DFT results

| Crystal | Case | Method | Remark | Result |
|---|---|---|---|---|
| gas-phase abstraction from Nb(CH3)3Cl2 by SiH3 to form Nb(CH3)3Cl and SiH3Cl | - | ωB97X-D3(BJ) | - | q_Nb (Hirshfeld, product 1) 0.73 e; length of the new silicon–chlorine bond in the second reaction product 2.05 Å; BO_Mayer(Si–Cl) of the new bond in product 2 1.13; Si Hirshfeld charge (product 2) 0.34 e |
| AlN (wurtzite), Zn content 16.7% and Ti content 16.7% of cation sites | (0001) film, 0% biaxial strain, one Al32Zn8Ti8N48 SQS, single-domain | GGA-PBEsol | the same calculation in r2SCAN+rVV10 missed its lab check | d33,f (clamped film, out-of-plane) 6.21 pm/V |
| one Ne atom on free-standing monolayer 1T-HfS2 with one S vacancy in the upper face | - | HSE06-D3(BJ) on r²SCAN+rVV10 geometries | r2SCAN+rVV10 missed its lab check on the few such cases measured | adsorption energy (in its physisorption well on the upper side, negative if bound) -0.065 eV; adsorption energy (in its physisorption well on the way out below, negative if bound) -0.040 eV |
| amorphous In-Ga-Zn oxide (In:Ga:Zn = 4:1:1) | O atom (bonded to 4 In; 2.63 Å from the defect) at an O vacancy (charge +2; the missing O was bonded to 3 In and 1 Zn; nearest metals Zn at 2.1 Å, In at 2.4 Å, In at 2.7 Å, In at 2.8 Å and Ga at 3.2 Å) | r²SCAN | such values missed their lab check; a learned potential made the glass; includes a lasting rearrangement of the glass | ¹⁷O NMR quadrupolar coupling parameter C_Q -2.78 MHz; η (EFG) 0.73 |
| Mg on Ta's site in amorphous Cu50Ta50 | mean over sites | r²SCAN | not checked against measurements; a learned potential made the glass; only 1 site gave a value; sites were chosen for an easy hop of the host's atom | energy gained on bringing a Ta vacancy from far away to a neighbouring site 0.73 eV; jump barrier into an adjacent tantalum vacancy 0.14 eV |
| gaseous CFCl3 | name: trichlorofluoromethane | PBE0-D3(BJ)//ωB97X-D3(BJ) | not checked against measurements | adiabatic ionisation energy (cation relaxes to weakly associated fragments) 11.13 eV; adiabatic electron affinity (AEA) with a strongly stretched anion geometry 0.94 eV; anion vertical detachment energy (anion greatly stretched) 2.95 eV |
| clean Ru(0001) | reaction Hf(OiPr)4 → C12H27HfO4* + H* (by C-H scission; Hf(OiPr)4 = tetraisopropoxohafnium) at a full inhibitor layer of aniline (bound by aniline → C6H6N* + ½ H2; 1.9 per nm²), less one molecule per cell,, 1.57 nm² supercell | rev-vdW-DF2//r²SCAN+rVV10 | not checked against measurements | apparent activation energy relative to the separated reactants -1.25 eV; activation energy from the adsorbed state 0.84 eV; increase in TS energy caused by the inhibitor, relative to the uninhibited surface, each at its best site 0.80 eV; reaction energy with the products still adsorbed, referenced to the separated reactants -1.92 eV |
| regular Si-N bond near the interface of Si3N4 on the polar faces of GaN | 1.1 Å into the amorphous Si3N4 from interface 2, the N face, (000-1), of GaN against Si3N4, total charge 0, reaction: Si-N + H2O → Si-OH + H-N | r²SCAN | one path at one site in one model; the bonds that change differ from those named; an end point may not be fully relaxed; may include a change elsewhere in the stack; more than one step, with one saddle converged; the path dips below its end; not checked against measurements | barrier height for the reverse reaction 1.73 eV |
| adsorbed MoF6 on hydroxylated alpha-Al2O3(0001), 15.3 bridging OH/nm² | coverage 0.73 × 10¹⁴ cm⁻², molecular state | ωB97M-V//r²SCAN+rVV10 | not checked against measurements; a bond of the surface opens | binding energy to the surface (negative if bound) -0.67 eV |
| amorphous gallium zinc oxide with an atomic Ga:Zn ratio of 1:1 | Zn atom (neighbours O at 1.90, 1.91, 1.91 and 2.35 Å; nearest metal Ga at 2.87 Å; 2.34 Å from the defect) at interstitial H (charge +1; as a hydroxyl; nearest metals Zn at 2.3 Å, Zn at 2.4 Å, Zn at 2.5 Å, Zn at 2.8 Å and Zn at 3.2 Å) | r²SCAN | not checked against measurements; a learned potential made the glass; without the cell's charged background, about 0.2 eV higher per unit of positive charge; with the core hole its sign may differ | initial-state Zn 1s core-level shift (CLS) from the mean Zn binding energy in the defect-free film -0.20 eV; initial-state zinc 1s core-electron binding energy minus that of the same atom without the defect 0.94 eV |
| gaseous Pt(CO)3(PH3) | name: tricarbonyl(phosphine)platinum | PBE0-D3(BJ)//ωB97X-D3(BJ) | not checked against measurements | vertical ionization energy 8.47 eV; ionization energy (adiabatic) 7.72 eV; EA (adiabatic, anion made up of loosely associated fragments) 0.90 eV; VDE of the anionic complex of weakly interacting fragments 1.58 eV |
| β-Si3N4(0001) with 6.0 NH2 and 6.0 NH per nm² | Cl atom (bonded to 3 F, and to N of the surface) of intact adsorbed ClF3, coverage 0.67 per nm² | r²SCAN on r²SCAN+rVV10 geometries | at best metastable, as a reacted form is lower | Bader charge on Cl in the ground state 1.04 e |
| tetragonal (P42/nmc) ZrO2 with Sn on 3.12% of the cation sites and uncompensated vacancies on 1.56% of the O sites | stress-free, one quasi-random Zr31SnO63 cell | HSE06 on r²SCAN+rVV10 geometries | the same calculation in r2SCAN+rVV10 missed its lab check | total energy difference with respect to the polar Pca2_1 polymorph 22.5 meV per formula unit |
| Ge-doped polar orthorhombic Hf0.5Zr0.5O2 (Pca2₁) with Ge on 6.25% of cation sites | (001) film, +2% biaxial strain, one Hf15Zr15Ge2O64 SQS | r²SCAN+rVV10 | - | V per cation 34.42 Å^3; average anion off-centering along the polar direction, relative to the fluorite sites 0.207 Å; average biaxial film stress σf (compressive negative) 7.1 GPa |
| 180° ferroelectric domain wall lying in the (10-10) plane of wurtzite Al0.574Zn0.213Ti0.213N | zigzag inversion domain wall IDB*, one random distribution of the alloying elements, 216 sites in the model | r²SCAN+rVV10 | not checked against measurements | areal energy density of the domain wall 214 mJ/m² |
| gas-phase reaction AlH2F → AlH2 + F | - | a collision-limit estimate on ωB97M(2)//PBE0-D3(BJ) with Lindemann falloff | not checked against measurements | log10 of an upper bound on the rate constant in s⁻¹ at 300 °C, in 100 Pa of N2 -46.6 |